Simulation summary

Task: estimate the GGA-PBEsol result for AgAlSeS (space group I2_12_12_1) (-2% (001) biaxial strain) (remark: without LO-TO splitting).
Answer: highest-frequency Γ mode without LO–TO splitting 423 cm⁻¹

Q: What does MACE-MPA-0 (machine-learned potential) give for Ge3Si3N8 (space group R3) (remark: without LO-TO splitting)?
A: The highest-frequency Γ mode without LO–TO splitting is 877 cm⁻¹.

Task: estimate the PBEsol+D3 result for ordered ZnSe0.5Te0.5 (space group P3m1) (remark: without LO-TO splitting).
Answer: highest-frequency Γ mode without LO–TO splitting 235 cm⁻¹

Task: estimate the GGA-PBEsol result for LaYO3 (space group P3m1) (+1% biaxial strain in the (0001) plane) (remark: without LO-TO splitting).
Answer: highest-frequency Γ mode without LO–TO splitting 492 cm⁻¹

Task: estimate the PBEsol+D3(BJ) result for LiIn3 (space group Pm-3m) (remark: without LO-TO splitting).
Answer: highest-frequency Γ mode without LO–TO splitting 255 cm⁻¹

Task: estimate the GGA-PBE result for ordered AlAs0.5P0.5 (space group P-4m2) (remark: without LO-TO splitting).
Answer: highest-frequency Γ mode without LO–TO splitting 405 cm⁻¹

Q: What does CHGNet 0.3.0 (machine-learned potential) give for CoAl3 (space group Pm-3m) (+3% uniaxial strain along [111], other dimensions held) (remark: without LO-TO splitting)?
A: The highest-frequency Γ mode without LO–TO splitting is 362 cm⁻¹.

Q: What does PET-OMAD-S (machine-learned potential) give for a sheet of TiS2 (remark: without LO-TO splitting)?
A: The highest-frequency Γ mode without LO–TO splitting is 370 cm⁻¹.

Task: estimate the PET-OMAD-S+D3(BJ) (machine-learned potential) result for chalcopyrite CuGaSe2 (-1.5% (001) biaxial strain) (remark: without LO-TO splitting).
Answer: highest-frequency Γ mode without LO–TO splitting 259 cm⁻¹
When unstrained CuGaSe2 (chalcopyrite, I-42d) is measured, the highest zone-centre phonon is 273 cm⁻¹ (single crystal, E mode, Raman).

Q: What does PET-MAD-S 1.6 (machine-learned potential) give for ordered InSe0.125S0.5Te0.375 (space group Cmm2) (remark: without LO-TO splitting)?
A: The highest-frequency Γ mode without LO–TO splitting is 312 cm⁻¹.

Task: estimate the SevenNet-l3i5 (machine-learned potential) result for CsCl-type TaMo (ε_biax = +1.5% in the (111) plane, all other strains zero) (remark: without LO-TO splitting).
Answer: highest-frequency Γ mode without LO–TO splitting 151 cm⁻¹

Task: estimate the PET-OMAD-S (machine-learned potential) result for YSc2N3 (space group Immm) (remark: without LO-TO splitting).
Answer: highest-frequency Γ mode without LO–TO splitting 552 cm⁻¹